Crystal  Space group  System  Functional  Remark  Result
Ti2VAlC2  P3m1  -  WC  -  theoretical energy band gap 0.00 eV
Ba2CuAg3O4  C2/m  -  PBEsol  -  bulk modulus B 69 GPa
double perovskite Sr2AlTaO6  Fm-3m  +1.2% uniaxial strain along [001]  HSE06+BSE  -  lowest direct exciton binding energy 0.680 eV; n at 589 nm including e–h interaction 2.116
Zr3C  R-3c  -  PBEsol  -  lowest zone-centre optic mode frequency (negative when imaginary) 92.53 1/cm; ab-plane electron-phonon resistivity at 300 K 84.96 μΩ cm; phonon contribution to the c-axis resistivity at 300 K 67.12 μΩ cm; EPC constant λ 0.763; electron mean free path (EMFP) at 300 K 2.327 nm
HfTi3Ru2Pt2Sb4  C2  -  HSE06  -  mean bond length at the Ti site for 10-fold coordination 2.913 Å; mean bond length at the Hf site for 10-fold coordination 2.933 Å
CaNiMnGe2  I-4m2  -  LDA  doubtful  formation energy -0.47 eV atom⁻¹
La4CuAu2Ge  Pmm2  -  r2SCAN  -  density of electronic states g(E) within roughly 0.4 eV on either side of the Fermi level 0.888 states/eV per atom; Hill shear modulus 12.80 GPa; E_Hill 35.90 GPa; highest Γ-point phonon frequency of the simulation cell 145.7 1/cm; polycrystalline Poisson's ratio ν (Hill average) 0.402; aggregate compressional wave velocity VP 3.070 km/s
La4AsPBr4  C2/m  -  rVV10  -  density of electronic states g(E) within roughly 0.2 eV on either side of the Fermi level 0.377 states/eV per atom
RbIrSe2  R-3m  at the lattice parameters of KIrSe2  r2SCAN  -  mean distance to the closest neighbouring atom 2.706 Å; average of the 6 shortest interatomic distances from the Rb site 3.249 Å
Pb3Mg2Se2Te3  Imm2  -  PBEsol  -  lowest zone-centre optic mode frequency (negative when imaginary) -104.9 1/cm
CrFe4Pd  F-43m  -  HSEsol  -  theoretical energy band gap 0.00 eV
Ti3SnO8  Immm  -  rigid-ion Morse (force field)  -  highest Γ-point phonon frequency of the simulation cell 896.0 1/cm
Zr2Pt2Se7Te  P3m1  +0.5% [1-100] uniaxial strain  r²SCAN+D3(BJ)  -  lattice constant a 3.803 Å; c 23.06 Å; density 7.228 g/cm^3; mean distance to the closest neighbouring atom 2.621 Å; shortest Zr–X distance (X in the first shell) 2.688 Å; first-shell Zr bond distance (max.) 2.702 Å
In3GaP2Sb2  Cm  -  PET-OMat-S+D3(BJ) (machine-learned potential)  -  formation energy -0.10 eV atom⁻¹
CuSnF6  P-1  -3% [010] uniaxial strain  MN15  -  magnetic moment per atom 0.12 μ_B/atom
InSc2Hf  P4/mmm  -  PET-MAD-S 1.6 (machine-learned potential)  doubtful: it relaxed to a cell whose proportions differ from the given one's by over 8%  V/N 22.7 Å³/atom
Sc2Ti4O11  C2/m  -  HSE06  -  mean bond length at the Sc site for 6-fold coordination 2.173 Å
In3ScO6  R-3  -  PBEsol  -  V/N 12.8 Å³/atom
GeO (germanium monoxide)  P4/nmm  -  LDA  -  V/N 13.2 Å³/atom
ZrTiSi  I4/mmm  -  MACE-MPA-0 (machine-learned potential)  -  formation energy -0.79 eV atom⁻¹
Y2BiSbS6  Pm  -  PBEsol  without LO-TO splitting  highest optical phonon frequency at Γ 322 1/cm
In5Cu  P-3m1  -  PBEsol  -  lowest zone-centre optic mode frequency (negative when imaginary) 17.90 1/cm
D1a WNi4  -  -  rMS-RPBEl  -  density of electronic states g(E) within roughly 0.4 eV on either side of the Fermi level 1.017 states/eV per atom
InAl3N2P2  P3m1  at the lattice parameters of GaAl3N2P2  HISS  without LO-TO splitting  highest optical phonon frequency at Γ 803 1/cm